First-principles data

Crystal  System  Theory  Remark  Result
SiO$_2$ layer on the 4H-SiC(1$\bar{1}$00) surface  interstitial H (charge 0; spin moment 1 μB; 1.8 Å into the amorphous SiO2 from the interface; nearest its centre are H at 0.0 Å, O at 1.0 Å and O at 2.0 Å) in a stack  PBEsol on HSE06 geometries  atoms' shifts narrowly missed their lab check; one small model of the interface; its carriers may lie in a trap of the stack's own; the H stays a proton, with its electrons on the stack's own atoms  initial-state O 1s binding-energy shift caused by the defect (one atom 2.8 Å from the defect's centre) 0.09 eV; initial-state Si 2p binding-energy shift caused by the defect (one atom 3.1 Å from the defect's centre) 0.19 eV; initial-state O 1s binding-energy shift caused by the defect (one atom 3.2 Å from the defect's centre, the lower in value of 2 sorts there) -0.06 eV; initial-state O 1s binding-energy shift caused by the defect (one atom 3.2 Å from the defect's centre, the higher in value of 2 sorts there) 0.06 eV; initial-state Si 2p binding-energy shift caused by the defect (one atom 3.2 Å from the defect's centre, the lower in value of 2 sorts there) -0.04 eV; initial-state Si 2p binding-energy shift caused by the defect (one atom 3.2 Å from the defect's centre, the higher in value of 2 sorts there) 0.10 eV
a-ZrO$_2$/a-Al$_2$O$_3$ stack  O vacancy (charge +2; 1.8 Å into the amorphous ZrO2 from the interface; nearest its centre are O at 2.0 Å, O at 2.2 Å and O at 2.3 Å) in a stack  PBEsol on HSE06 geometries  atoms' shifts narrowly missed their lab check; one small model of the interface; includes a wider rearrangement of the stack  initial-state O 1s binding-energy shift caused by the defect (one atom 2.0 Å from the defect's centre) 0.57 eV; initial-state O 1s binding-energy shift caused by the defect (one atom 2.2 Å from the defect's centre) 0.61 eV; initial-state O 1s binding-energy shift caused by the defect (one atom 2.3 Å from the defect's centre, the lower in value of 2 sorts there) 0.64 eV; initial-state O 1s binding-energy shift caused by the defect (one atom 2.3 Å from the defect's centre, the higher in value of 2 sorts there) 0.80 eV; initial-state Zr 3d binding-energy shift caused by the defect (one atom 2.3 Å from the defect's centre) 0.44 eV; initial-state Zr 3d binding-energy shift caused by the defect (one atom 2.4 Å from the defect's centre) 0.44 eV
a-Al$_2$O$_3$/a-InGaZn$_4$O$_7$ stack  O vacancy with added N (charge +2; spin moment 1 μB; 0.6 Å into the amorphous InGaZn4O7 from the interface; nearest its centre are N at 0.0 Å, O at 1.3 Å and Ga at 1.9 Å) in a stack  PBEsol on HSE06 geometries  atoms' shifts narrowly missed their lab check; one small model of the interface; includes a wider rearrangement of the stack  initial-state O 1s binding-energy shift caused by the defect (one atom 3.4 Å from the defect's centre, the lower in value of 2 sorts there) 0.15 eV; initial-state O 1s binding-energy shift caused by the defect (one atom 3.4 Å from the defect's centre, the higher in value of 2 sorts there) 0.23 eV; initial-state Al 2p binding-energy shift caused by the defect (one atom 3.5 Å from the defect's centre) 0.19 eV; initial-state O 1s binding-energy shift caused by the defect (one atom 3.5 Å from the defect's centre) 0.21 eV
SiO$_2$/Si(001) interface  Si dangling bond (backed by three O) with Sb in place of the Si (charge 0; 3.0 Å into the amorphous SiO2 from the interface; nearest its centre are Sb at 0.0 Å, O at 1.9 Å and O at 1.9 Å) in a stack  PBEsol on HSE06 geometries  atoms' shifts narrowly missed their lab check; one small model of the interface  initial-state O 1s binding-energy shift caused by the defect (one atom 3.9 Å from the defect's centre) 0.06 eV; initial-state O 1s binding-energy shift caused by the defect (one atom 4.1 Å from the defect's centre) -0.10 eV
amorphous Al$_2$O$_3$ film on bixbyite-phase In$_2$O$_3$(001)  O vacancy (charge 0; 0.1 Å into the amorphous Al2O3 from the interface; nearest its centre are In at 1.7 Å, Al at 1.9 Å and O at 2.0 Å) in a stack  PBEsol on HSE06 geometries  atoms' shifts narrowly missed their lab check; one small model of the interface; includes a wider rearrangement of the stack  initial-state O 1s binding-energy shift caused by the defect (one atom 2.7 Å from the defect's centre) 0.27 eV; initial-state Al 2p binding-energy shift caused by the defect (one atom 2.8 Å from the defect's centre) -0.67 eV; initial-state O 1s binding-energy shift caused by the defect (one atom 3.1 Å from the defect's centre, the 3rd highest in value of 3 sorts there) -0.50 eV; initial-state O 1s binding-energy shift caused by the defect (one atom 3.1 Å from the defect's centre, the 2nd highest in value of 3 sorts there) -0.33 eV; initial-state O 1s binding-energy shift caused by the defect (one atom 3.1 Å from the defect's centre, the highest in value of 3 sorts there) 0.03 eV; initial-state O 1s binding-energy shift caused by the defect (one atom 3.2 Å from the defect's centre) 0.12 eV
a-SiO$_2$/a-InGaZnO$_4$ stack  O vacancy with added 2 H (charge +4; 6.0 Å into the amorphous InGaZnO4 from the interface; nearest its centre are O at 2.0 Å, O at 2.2 Å and H at 2.3 Å) in a stack  PBEsol on HSE06 geometries  atoms' shifts narrowly missed their lab check; one small model of the interface; includes a wider rearrangement of the stack; an unsure alignment; the passivant doesn't stay bonded at the defect  initial-state O 1s binding-energy shift caused by the defect (one atom 2.0 Å from the defect's centre) 0.09 eV; initial-state O 1s binding-energy shift caused by the defect (one atom 2.2 Å from the defect's centre) 1.20 eV; initial-state Ga 2p binding-energy shift caused by the defect (one atom 2.6 Å from the defect's centre) 0.60 eV; initial-state O 1s binding-energy shift caused by the defect (one atom 2.8 Å from the defect's centre) 1.02 eV; initial-state In 3d binding-energy shift caused by the defect (one atom 2.9 Å from the defect's centre) 0.53 eV; initial-state O 1s binding-energy shift caused by the defect (one atom 3.0 Å from the defect's centre, the lower in value of 2 sorts there) 0.33 eV
orthorhombic Hf0.5Zr0.5O2(100) on amorphous SiO2  O vacancy (charge -2; 5.9 Å into the orthorhombic Hf0.5Zr0.5O2 from the interface; nearest its centre are Zr at 1.8 Å, Zr at 2.0 Å and Hf at 2.1 Å) in a stack  PBEsol on HSE06 geometries  atoms' shifts narrowly missed their lab check; one small model of the interface; the alloy is an ordered stand-in  initial-state O 1s binding-energy shift caused by the defect (one atom 2.8 Å from the defect's centre) -0.31 eV; initial-state O 1s binding-energy shift caused by the defect (one atom 2.9 Å from the defect's centre) -0.30 eV; initial-state O 1s binding-energy shift caused by the defect (one atom 3.0 Å from the defect's centre) -0.15 eV; initial-state O 1s binding-energy shift caused by the defect (mean over 2 atoms 3.1 Å from the defect's centre, the lower in value of 2 sorts there) -0.21 eV; initial-state O 1s binding-energy shift caused by the defect (one atom 3.1 Å from the defect's centre, the higher in value of 2 sorts there) -0.14 eV; initial-state Hf 4f binding-energy shift caused by the defect (one atom 3.2 Å from the defect's centre) -0.29 eV
amorphous HfO2 on amorphous SiO2  O vacancy with added F (charge +1; 1.2 Å into the amorphous HfO2 from the interface; nearest its centre are F at 0.0 Å, Hf at 2.1 Å and Hf at 2.2 Å) in a stack  PBEsol on HSE06 geometries  atoms' shifts narrowly missed their lab check; one small model of the interface; includes a wider rearrangement of the stack  initial-state O 1s binding-energy shift caused by the defect (one atom 2.9 Å from the defect's centre, the lower in value of 2 sorts there) -0.14 eV; initial-state O 1s binding-energy shift caused by the defect (one atom 2.9 Å from the defect's centre, the higher in value of 2 sorts there) 0.37 eV; initial-state O 1s binding-energy shift caused by the defect (one atom 3.0 Å from the defect's centre) -0.15 eV; initial-state O 1s binding-energy shift caused by the defect (one atom 3.1 Å from the defect's centre) 0.01 eV; initial-state O 1s binding-energy shift caused by the defect (one atom 3.2 Å from the defect's centre, the lower in value of 2 sorts there) 0.14 eV; initial-state O 1s binding-energy shift caused by the defect (one atom 3.2 Å from the defect's centre, the higher in value of 2 sorts there) 0.33 eV
TiN(111)/orthorhombic Hf$_{0.5}$Zr$_{0.5}$O$_2$/TiN(111) stack with 5.6 additional O atoms per nm²  F on O's site (3.8 Å into the orthorhombic Hf0.5Zr0.5O2 from the electrode's outer plane that the polarization points towards; nearest its centre are F at 0.0 Å, Hf at 2.1 Å and Zr at 2.2 Å) in a stack  PBEsol on r2SCAN geometries  atoms' shifts narrowly missed their lab check; one small model of the interface; the oxide has a head-to-head domain wall  initial-state O 1s binding-energy shift caused by the defect (mean over 2 atoms 2.7 Å from the defect's centre) 0.08 eV; initial-state O 1s binding-energy shift caused by the defect (one atom 2.8 Å from the defect's centre) 0.07 eV; initial-state Zr 3d binding-energy shift caused by the defect (one atom 3.0 Å from the defect's centre) -0.04 eV; initial-state O 1s binding-energy shift caused by the defect (one atom 3.0 Å from the defect's centre) 0.06 eV; initial-state O 1s binding-energy shift caused by the defect (mean over 2 atoms 3.3 Å from the defect's centre) 0.09 eV; initial-state O 1s binding-energy shift caused by the defect (one atom 3.4 Å from the defect's centre) 0.05 eV
monoclinic HfO2(010) between TiN(001) electrodes with 3.7 more O per nm²  H on O's site (2.0 Å into the monoclinic HfO2(010) from the electrode's outer plane; nearest its centre are H at 0.0 Å, Ti at 2.1 Å and Hf at 2.2 Å) in a stack  PBEsol on r2SCAN geometries  atoms' shifts narrowly missed their lab check; one small model of the interface  initial-state O 1s binding-energy shift caused by the defect (one atom 3.1 Å from the defect's centre, the lower in value of 2 sorts there) -0.08 eV; initial-state O 1s binding-energy shift caused by the defect (one atom 3.1 Å from the defect's centre, the higher in value of 2 sorts there) 0.01 eV; initial-state Ti 2p binding-energy shift caused by the defect (one atom 3.2 Å from the defect's centre) -0.01 eV